{"compound": "Y3PdNiCuAl3", "space_group": "P3", "system": "neutral Pd-on-Al antisite, 27-atom cell, from the pure elements", "method": "vdW-DF-C09", "remark": "doubtful: it includes the strain energy of another functional's geometry", "defect formation energy [eV]": -0.13}
{"compound": "(010) VMo3 surface", "space_group": "Immm, #71", "system": "film thickness 10.9 Å", "method": "HSE12s", "remark": "doubtful: it includes the strain energy of another functional's geometry", "specific surface energy [J m-2]": 3.33}
{"compound": "Y2Sc6O", "space_group": "Fm-3m", "system": "Ti substituting for Y, 1 in 8", "method": "DFT (PBEsol)", "substitution energy E_sub [eV]": 0.22}
{"compound": "(11-20) In2CoNiSb2 surface", "space_group": "R3m, #160", "system": "film thickness 8.7 Å", "method": "HSE12", "E_vac − EF [eV]": 4.62}
{"compound": "YGa2AlN4", "space_group": "Pmm2, #25", "system": "substitutional sulfur on the nitrogen site (S_{N}) (next to 2 Al and 2 Ga), 6.25% S doping", "method": "HSE06 hybrid DFT", "calculated widest band gap in the vicinity of the Fermi level [eV]": 2.585, "calculated energy of the lowest unoccupied state relative to the highest occupied state [eV]": 0.000}
{"compound": "IrPt3", "space_group": "Pm-3m, #221", "method": "HISS", "electronic DOS in a window of about ±0.4 eV centered on the Fermi energy [states/eV per atom]": 0.910}
{"compound": "(11-20) NaLi2LaP2 surface", "space_group": "P-3m1, #164", "system": "film thickness 4.3 Å", "method": "optB88-vdW", "calculated minimum vertical band gap [eV]": 1.498}
{"compound": "YNiAlGa", "space_group": "Cmc21", "method": "HISS", "K0 [GPa]": 101}
{"compound": "ZrW2", "space_group": "P6_3/mmc, #194", "method": "DFT (PBEsol)", "K0 [GPa]": 225}
{"compound": "Sc5Sb3PSe", "space_group": "Cm, #8", "method": "DFT (PBEsol)", "calculated E_gap [eV]": 0.00}
{"compound": "NiAgBi2", "space_group": "P-3m1", "system": "(10-10) surface, 11.1 Å film", "method": "DFT (PBEsol)", "specific surface energy [J m-2]": 0.70}
{"compound": "BaRu2O8", "space_group": "P-1, #2", "method": "r2SCAN+rVV10", "electronic DOS in a window of about ±0.4 eV centered on the Fermi energy [states/eV per atom]": 0.442, "spin polarization around the Fermi energy [%]": 86.35, "largest local spin magnetic moment μ_spin [μ_B]": 0.456}
{"compound": "LiNbO3", "space_group": "Pm", "system": "N substituting for O (2-fold site), 1 in 18", "method": "r2SCAN meta-GGA", "substitution energy E_sub [eV]": 5.30}
{"compound": "Ti3Ir2Sn3", "space_group": "P-62m, #189", "system": "substitutional scandium on the titanium site (Sc_{Ti}), 1 of 9 replaced", "method": "DFT-LDA", "electronic DOS in a window of about ±0.4 eV centered on the Fermi energy [states/eV per atom]": 0.731}
{"compound": "TlAsTe2", "space_group": "R3m, #160", "method": "r2SCAN meta-GGA", "calculated minimum vertical band gap [eV]": 0.776}
{"compound": "(100) ZrNiGe surface", "space_group": "Pnma, #62", "system": "film thickness 6.5 Å", "method": "HSE06 hybrid DFT", "electronic DOS in a window of about ±0.2 eV centered on the Fermi energy [states/eV per atom]": 0.383}